Computed values

Compound & Space group & Case & Functional & Remark & Result & experimental value \\
\hline
Sn₅Cu₆(314̄) slab & C2/c & - & RPBE & - & γ_surf 0.61 J/m^2 & - \\
scheelite-type ZrSiO₄ & - & - & TASK & - & calculated E_gap 5.46 eV & ZrSiO4 (phase not stated): band gap 6.5 eV \\
Al₃FeSi₂ & Pbcn & neutral Fe-site vacancy (V_{Fe}), Fe-rich & r²SCAN & - & ΔEf 2.81 eV & - \\
magnesiochromite (Cr₂MgO₄) & - & H at an interstitial site (Hᵢ) & r²SCAN+U & - & single-atom hydrogen binding energy in the host -2.26 eV; relaxation volume of one H interstitial 6.4 Å³; M_tot(host cell + one H atom) − M_tot(host cell) 1 Bohr magnetons & - \\
SiC & P63mc & - & HSE & - & calculated Eg (direct) 4.60 eV; mass per unit volume 3.24 g/cm^3 & SiC (cubic, F-43m): smallest direct gap 6.0 eV (300 K); SiC (hexagonal, P63mc): density 3.17 g/cm³ (single crystal) \\
Ga₄SrSe₇ & Pmn2₁ & - & r²SCAN+rVV10 & - & cell volume per atom 26.0 Å^3/atom & - \\
Nb₂Sr₂O₇ & Fd3̄m & - & GGA-PBEsol & - & bulk modulus K 152 GPa & - \\
In₂Ir₂Sc₃Dy₅ & F4̄3m & - & GGA-PBEsol & 4f moments left out & magnetization M 0.00 μB/atom & - \\
Ni₂Zr₂Hf & Pnnm & - & r²SCAN & - & G 36 GPa; elastic modulus 99 GPa & - \\
Hf5TaPt6In4Sb2 & C2 & - & r²SCAN & - & mass per unit volume 12.84 g/cm^3; energy above the lowest-energy combination of other phases 32 meV atom⁻¹; atomization energy per atom 5.83 eV per atom; D(EF) 0.51 per eV per atom & - \\
Li2Ca6NiCu3As6 & P-62m & (10-12) surface, no spin & r²SCAN+rVV10 & - & workfunction 3.05 eV & - \\
HgTiTeO6 & Pna21 & - & r²SCAN & - & bulk modulus K 104 GPa & - \\